Q: What does r2SCAN+rVV10 give for the etch step (*Si)3Si• + NF3(g) → (*Si)3SiF + NF2(g) (the dangling bond taking F from NF3) on Si(111), with one F on each top Si atom (1.15 nm² cell) (remark: not checked against measurements)?
A: The energy of adsorption before the reaction step (negative if bound) is -0.22 eV, the ΔEr from isolated reactants to desorbed products is -3.16 eV, the ΔE from separated reactants to adsorbed products, prior to desorption is -3.29 eV and the desorption energy of the volatile product is 0.14 eV.

Task: estimate the r2SCAN with HSE06 band edges result for an Ag-for-Zn substitution (Ag_Zn) in ZnO (in the growth that favours it most, with chemical potentials relative to the elements of 0 eV for Ag and -2.18 eV for Zn) (remark: not checked against measurements).
Answer: defect formation energy of the -1 charge state for EF at the valence band edge 3.52 eV

Task: estimate the scalar-relativistic r2SCAN result for the isolated neutral Ga–Pb diatomic system (lowest electronic state found).
Answer: highest occupied one-electron energy level at an internuclear separation of 2.4 Å -4.68 eV

Task: estimate the B3LYP-D4/C-PCM result for silicon nitride Si-N scission by HF₂⁻ with NH₄⁺ (aqueous, cluster model Si(NH₂)₃-NHSiH₃) (3 further explicit waters, etchant at 1 mol/L, its parts already together, associative path) (remark: this method missed its lab check; probably overstates the barrier, as another protonated group would leave first; ωB97M-V's Si-N barriers are far below those from measured etch rates).
Answer: free energy rise between the two structures that determine the ωB97M-V barrier (25 °C) 40.1 kJ mol⁻¹

Task: estimate the r2SCAN+rVV10 result for TiO₂:N,H (rutile, 1 N_O + 1 H_i in 16 f.u.) (lowest arrangement found, stress-free, space group Cm) (remark: not checked against measurements; the rutile cell can't hold a distortion that may lower it).
Answer: fractional contribution of oxygen to the valence band edge 0.96, normalized projection of the CBM onto Ti atoms 0.95 and normalized projection of the CBM onto O atoms 0.05

Task: estimate the r2SCAN result for a Zn atom (bonded to 4 O; 3.34 Å from the defect) at an O vacancy holding two H (charge 0; as two H on metals; the missing O was bonded to 1 In, 1 Ga and 2 Zn; nearest metals In at 1.9 Å, Zn at 2.4 Å, Zn at 2.4 Å, Ga at 2.7 Å and Zn at 3.4 Å) in amorphous multicomponent oxide with In, Ga and Zn cations in a mole ratio of 1:1:2 (remark: such values missed their lab check; a learned potential made the glass; includes a lasting rearrangement of the glass).
Answer: zinc-67 quadrupolar coupling C_Q -20.1 MHz and EFG asymmetry parameter η 0.71

Task: estimate the HSE06 on r2SCAN geometries result for an extra Mo atom in borosilicate glass with four B to 15 Si (charge +2, Fermi level at mid-gap, mean over cells' lowest sites) (remark: not checked against measurements; the glass is a bond-switching model).
Answer: solution energy relative to a free Mo atom -0.46 eV

Q: What does r2SCAN ΔSCF give for the nearest metal to an H on metal at an O vacancy holding one H (charge -1; with two electrons trapped on metals) in amorphous InGaZnO4 (remark: not checked against measurements; a learned potential made the glass; most sites may ionize in a larger cell; some sites include a lasting rearrangement of the glass; most sites are probably less stable than at charge +1)?
A: The site-to-site variation (1σ) in the Ga 2p core-level shift across the 18 sites where the atom in question is Ga is 0.20 eV and the site-to-site variation (1σ) in the In 3d core-level shift across the 13 sites where the atom in question is In is 0.24 eV.

Q: What does ωB97M-V/C-PCM//B3LYP-D4 give for the aqueous cleavage of the Si-O bond of SiH2(OSiH3)-OSiH3 (a cluster model of hydrogen silsesquioxane) by HF2⁻ (3 further explicit waters, etchant at 1 mol/L, associative path) (remark: this method missed its lab check)?
A: The Gibbs free energy of association of the separated reactants into the reactant complex at 25 °C is 39.2 kJ mol⁻¹, the Gibbs energy of activation Δ‡G for TS1 measured from the isolated reactants (formation of the Si-F bond, 25 °C) is 47.5 kJ mol⁻¹, the Gibbs free energy change for forming the intermediate adduct from the separated reactants at 25 °C is 37.1 kJ mol⁻¹, the Gibbs free energy ΔG at 25 °C of the second transition state, in which the Si–O bond breaks and H is transferred, referenced to infinitely separated reactants is 42.8 kJ mol⁻¹ and the ΔG(separated reactants → product complex) at 25 °C is 11.7 kJ mol⁻¹.

Task: estimate the harmonic transition-state theory on optB88-vdW//rev-vdW-DF2 result for the reaction SiBrCl2* → SiCl2* + Br* on Si/Ti-terminated C54-TiSi2(131) (axes a < b < c) (remark: the same calculation in rev-vdW-DF2 missed its lab check on barriers).
Answer: log10 kf(200 °C) in s⁻¹ 12.5, log10 kf(300 °C) in s⁻¹ 12.5, log10 kf(400 °C) in s⁻¹ 12.5 and log10 kb (s⁻¹ per site, unit coverages) at 300 °C 3.1

Task: estimate the B2GP-PLYP-D3(BJ)//ωB97X-D3(BJ) result for electron ionization of gaseous SeH with loss of a neutral hydrogen atom to leave Se⁺ + 2e⁻ (remark: not checked against measurements).
Answer: thermochemical reaction threshold ΔE(0 K) 12.74 eV

Q: What does ωB97M-V//ωB97X-D3(BJ) give for the gas-phase dissociation WH2Cl → WH2 + Cl (remark: not checked against measurements)?
A: The bond strength (BDE, 0 K) is 4.52 eV.

Q: What does r2SCAN on r2SCAN+rVV10 geometries give for the reaction Si-CH3 + H2O → Si-OH + CH4 of one molecule with one Si-CH3 bond in hydrogenated amorphous silicon carbide (SiC:H) with 42% H (modelled as Si40C44H60) (at one 1.85 Å bond picked for a low transition state, with the attacked Si bonded to 4 C, and the leaving C to 3 H and 1 Si at angles of 105°, 111° and 116° to the bond) (remark: not checked against measurements; the glass is a bond-switching model)?
A: The E(pre-reaction complex) − E(empty glass) − E(free molecule) is -0.29 eV.

Task: estimate the HSE06 result for interstitial Pt in wurtzite GaN [P63mc].
Answer: Pt–N nearest-neighbour bond length for charge +4 2.06 Å, Pt–N nearest-neighbour bond length for charge +2 1.79 Å, Pt–N nearest-neighbour bond length for charge +1 1.88 Å and Pt–N nearest-neighbour bond length for charge 0 1.97 Å

Task: estimate the harmonic transition-state theory on RPBE//rev-vdW-DF2 result for the reaction Ru(Me-amd)* + H* → Ru* + HMe-amd* on Ru(0001) (HMe-amd: N,N'-dimethylacetamidine, Me-amd: N,N'-dimethylacetamidinate) (remark: the saddle is only one stage's, and another may be higher; DFT didn't follow the whole path).
Answer: log₁₀(k1/s⁻¹), forward step, per site with θ = 1 for each adsorbed reactant, T = 200 °C -1.0, log₁₀(k1/s⁻¹), forward step, per site with θ = 1 for each adsorbed reactant, T = 300 °C 1.5, log₁₀(k1/s⁻¹), forward step, per site with θ = 1 for each adsorbed reactant, T = 400 °C 3.2 and log10 kb (s⁻¹ per site, unit coverages) at 300 °C 4.9

Task: estimate the scalar-relativistic CCSD(T) result for the isolated neutral Ge–Re diatomic system (lowest electronic state found, head-on collision, by centre-of-mass energy) (remark: not checked against measurements; lacks spin-orbit coupling, which matters here).
Answer: classical turning point at 1 eV 1.833 Å, classical turning point at 3 eV 1.756 Å, classical turning point at 10 eV 1.603 Å and classical turning point at 100 eV 1.128 Å

Q: What does r2SCAN+rVV10 give for C [P6₃/mmc] (graphitic structure, in tension along [2-1-10], other stresses relaxed)?
A: The strain perpendicular to both the pulling direction and [0001] at 15% axial extension is -1.9 %, the strain perpendicular to both the pulling direction and [0001] at 17.5% axial extension is -2.1 %, the strain perpendicular to both the pulling direction and [0001] at 18.8% axial extension is -2.1 %, the strain perpendicular to both the pulling direction and [0001] at 19.4% axial extension is -2.2 %, the strain perpendicular to both the pulling direction and [0001] at 20% axial extension is -2.2 % and the strain perpendicular to both the pulling direction and [0001] at 22.5% axial extension is -2.3 %.

Task: estimate the r2SCAN+rVV10 result for wurtzite AlN co-doped with Ca (8.33% of cation sites) and Ge (8.33% of cation sites) (stress-free, one quasi-random Al40Ca4Ge4N48 cell, uniform polarization reversal through the layered hexagonal structure).
Answer: transition-state volume per cation 20.63 Å3, c/a (TS) 1.280 and computed bandgap (at the transition state) 2.7 eV

Q: What does r2SCAN on r2SCAN+rVV10 geometries give for the reaction Si-O + NH3 → Si-NH2 + H-O of one molecule with one Si-O bond in amorphous SiO2 with one OH group to six Si (modelled as Si36O75H6) (lowest found in a search over such bonds) (remark: the same calculation in r2SCAN+rVV10 missed its lab check on reaction energies; the glass is a bond-switching model)?
A: The reaction energy relative to the gas-phase molecule and the pristine glass (negative = exothermic) is -0.17 eV.

Q: What does r2SCAN+rVV10 give for the perovskite modification of NdGaO₃ (stress-free, space group Pnma, pseudocubic axes a ≤ b ≤ c)?
A: The a-axis lattice constant is 3.855 Å, the unit-cell dimension b is 3.864 Å, the c lattice parameter is 3.864 Å and the V_cell/Z is 57.56 Å3.

Q: What does r2SCAN give for a substitutional Mn atom (Mn_Ge) in Ge?
A: The unpaired electron count at charge 0 is 3, the unpaired electron count at charge -1 is 4, the Mn local moment for q = 0 (PAW sphere) is 3.67 μB and the Mn local moment for q = -1 (PAW sphere) is 3.82 μB.

Q: What does r2SCAN give for H_i near the o-Hf₀.₅Zr₀.₅O₂(100)/a-SiO₂ interface (2.7 Å into the amorphous SiO2 from interface 2, bonded to 1 O at charge +1, bonded to 1 Si + 1 Zr at charge -1, Fermi level at the VBM of orthorhombic Hf0.5Zr0.5O2, against H2 molecules) (remark: one site in one model; its depth differs with its charge; not checked against measurements)?
A: The formation energy of the -1 charge state is 3.79 eV.

Q: What does ωB97X-D3(BJ) give for gaseous GaH2(NHMe)⁻ (doublet, anion of: dihydrido(methylamido)gallium) (remark: the ion is at best metastable)?
A: The Hirshfeld charge on Ga is -0.15 e, the Hirshfeld charge on each terminal H atom bonded to the central Ga is -0.22 e, the Hirshfeld charge on the methylamido ligand is -0.42 e, the Hirshfeld atomic spin population of gallium is 0.77, the spin population (Hirshfeld) of each terminal hydrogen attached to the central gallium is 0.06 and the Hirshfeld spin population on the methylamido ligand is 0.12.

Task: estimate the rev-vdW-DF2 on r2SCAN+rVV10 geometries result for In adatom on free-standing 1H-WSe₂ monolayer with a W monovacancy (remark: not checked against measurements; a trap on the path costs more to leave; from below, a trap on the path costs more to leave; leaving the opening costs more).
Answer: energy barrier for penetration through the sheet from above, measured from the landing site 0.32 eV and through-sheet diffusion barrier from below, starting at the landing site 0.32 eV

Task: estimate the r2SCAN+rVV10 result for N-site Cu substitutional in a freestanding hexagonal BN sheet (remark: not checked against measurements).
Answer: formation energy when neutral (from fcc Cu and N2 gas) 9.11 eV

Q: What does B2GP-PLYP-D3(BJ)//ωB97X-D3(BJ) give for electron-attachment-induced SiH₃ loss from gas-phase Sb(SiH₃)₃ giving Sb(SiH₃)₂⁻ (remark: not checked against measurements)?
A: The thermochemical reaction threshold ΔE(0 K) is 0.57 eV.

Task: estimate the ωB97M-V//ωB97X-D3(BJ) result for the reaction RhBr(CO)₃(g) + e⁻ → Rh(CO)₃⁻(g) + Br(g) (remark: not checked against measurements).
Answer: thermochemical reaction threshold ΔE(0 K) 1.02 eV

Q: What does HSE06 on r2SCAN geometries give for Co migration by the vacancy mechanism in TaB2 [P6/mmm] (on Ta's site, paired with a vacancy of Ta) (remark: not checked against measurements; an upper bound; a hybrid on so coarse a k-mesh is unreliable in a metal; activation energies built on it missed their lab check)?
A: The migration energy in the (001) plane is 4.80 eV.

Task: estimate the RPBE//r2SCAN+rVV10 result for the reaction H2(g) + CH3* → H* + CH4(g) (exchange with a surface group; the molecule's H atom bonds to the surface group's C atom, and the rest of the molecule stays on the surface) at a surface In atom on otherwise clean InP(001)-2×4 with mixed dimers (a neighbouring P bears H, 2.77 nm² cell) (remark: not checked against measurements).
Answer: activation energy with respect to the adsorbed reactant 1.90 eV, apparent barrier referenced to separated reactants 1.92 eV and reverse activation barrier measured from the adsorbed final state 2.37 eV

Task: estimate the ωB97M-V/SMD//B3LYP-D4 with no outer waters result for Al(C₂H₇O₇P₂)(H₂O)₄²⁺ (aq) (octahedral, singlet, ligand bound by 2 phosphoryl O, protonated at alcohol O and phosphoryl O ×3; ligand, in any protonation state: 1-hydroxyethane-1,1-diphosphonate).
Answer: lowest Wiberg bond order from Al to the ligand's phosphoryl O 0.42, highest Wiberg bond order from Al to the ligand's phosphoryl O 0.46 and Wiberg bond index (WBI) of the Al–water bond 0.36

Q: What does PW6B95-D3(BJ)//ωB97X-D3(BJ) give for the gas-phase abstraction reaction of H atoms with WF₆ to give WF₅ and HF (remark: the same calculation in ωB97M-V missed its lab check on transition metals' reaction enthalpies; strong spin-orbit coupling is left out)?
A: The molar reaction enthalpy ΔrH at T = 298 K is -65.8 kJ mol⁻¹.

Q: What does ωB97M-V/SMD//B3LYP-D4 give for the aqueous cleavage of the Al-N bond of Al(OH)2(H2O)-NHAl(OH)2(H2O) (a cluster model of AlN) by water (helped by NH3) (3 further explicit waters, etchant at 1 mol/L, hydrolysis) (remark: this method missed its lab check; the metal has fewer neighbors than in many solids, so may react far more easily than its film; the metal may hold too few waters; ωB97M-V's barriers on metals are below measured ones; forms with a further bridge, which can be much lower, were left out)?
A: The ΔG‡ at 25 °C (maximum rise in G from the reactants or any prior minimum) is 52.8 kJ mol⁻¹ and the log10 of the Eyring rate constant per bond (s⁻¹) at 25 °C and 1 M etchant is 3.5.